DFT results

According to LAK on r2SCAN geometries, a Zn atom (bonded to 4 O; 2.04 Å from the defect) at an O vacancy holding two H (charge +2; as one H on metal and a hydroxyl; the missing O was bonded to 4 Zn; nearest metals Zn at 1.9 Å, Zn at 1.9 Å, Zn at 2.0 Å, Zn at 2.0 Å and Ga at 3.6 Å) in amorphous oxide with a metal composition of In:Ga:Zn = 5:1:6 (remark: such values missed their lab check; a learned potential made the glass) has a zinc-67 quadrupolar coupling C_Q of 38.0 MHz.
According to HSE06 on r2SCAN geometries, a Zn atom (bonded to 4 O; 3.66 Å from the defect) at an O vacancy holding two H (charge +2; as one H on metal and a hydroxyl; the missing O was bonded to 1 Ga and 2 Zn; nearest metals Ga at 1.7 Å, Zn at 2.1 Å, Zn at 2.1 Å, Zn at 2.9 Å and Zn at 3.8 Å) in amorphous gallium zinc oxide with an atomic Ga:Zn ratio of 1:1 (remark: such values missed their lab check; a learned potential made the glass) has a zinc-67 quadrupolar coupling C_Q of 23.6 MHz.
At the HSE06 on r2SCAN geometries level, a Zn atom (bonded to 4 O; 3.56 Å from the defect) at interstitial H (charge +1; as a hydroxyl; nearest metals Ga at 2.4 Å, In at 2.5 Å, Ga at 2.5 Å, Ga at 2.8 Å and Ga at 3.0 Å) in amorphous oxide with a metal composition of In:Ga:Zn = 2:3:1 (remark: such values missed their lab check; a learned potential made the glass; includes a lasting rearrangement of the glass) shows a zinc-67 quadrupolar coupling C_Q of 11.6 MHz.
According to DFT-r2SCAN, a Zn atom (bonded to 4 O at 1.90 to 2.15 Å) in amorphous oxide with a metal composition of In:Ga:Zn = 1:3:6 (defect-free, quenched sample 5) (remark: such values missed their lab check; a learned potential made the glass) has a zinc-67 quadrupolar coupling C_Q of 26.5 MHz and a quadrupolar asymmetry parameter ηQ of 0.53.
At the HSE06 on r2SCAN geometries level, a Zn atom (bonded to 4 O at 1.88 to 2.04 Å) in amorphous gallium zinc oxide with an atomic Ga:Zn ratio of 1:2 (defect-free, quenched sample 5) (remark: such values missed their lab check; a learned potential made the glass) shows a zinc-67 quadrupolar coupling C_Q of -23.0 MHz.
According to DFT-r2SCAN, a Zn atom (bonded to 4 O; 3.71 Å from the defect) at an O vacancy (charge 0; the missing O was bonded to 1 In and 2 Zn; nearest metals Zn at 1.7 Å, In at 1.8 Å, Zn at 2.4 Å, In at 3.5 Å and In at 3.5 Å) in amorphous In-Zn oxide (In:Zn = 2:1) (remark: such values missed their lab check; a learned potential made the glass; includes a lasting rearrangement of the glass) has a zinc-67 quadrupolar coupling C_Q of 14.9 MHz and a quadrupolar asymmetry parameter ηQ of 0.87.
At the LAK on r2SCAN geometries level, a Zn atom (bonded to 4 O; to 5 O without the defect; 2.44 Å from the defect) at an O vacancy (charge 0; the missing O was bonded to 1 Ga and 3 Zn; nearest metals Ga at 1.6 Å, Zn at 1.7 Å, Zn at 1.9 Å, Zn at 2.4 Å and Zn at 3.4 Å) in amorphous oxide with a metal composition of In:Ga:Zn = 2:1:3 (remark: such values missed their lab check; a learned potential made the glass) shows a zinc-67 quadrupolar coupling C_Q of -19.5 MHz.
According to DFT-r2SCAN, a Zn atom (bonded to 5 O; 3.55 Å from the defect) at an O vacancy holding one H (charge +1; as H on metal; the missing O was bonded to 2 In and 2 Zn; nearest metals Zn at 1.9 Å, In at 2.1 Å, In at 2.2 Å, Zn at 2.7 Å and Zn at 3.4 Å) in amorphous indium zinc oxide with an atomic In:Zn ratio of 1:2 (remark: such values missed their lab check; a learned potential made the glass; includes a lasting rearrangement of the glass) has a zinc-67 quadrupolar coupling C_Q of 27.5 MHz and a quadrupolar asymmetry parameter ηQ of 0.45.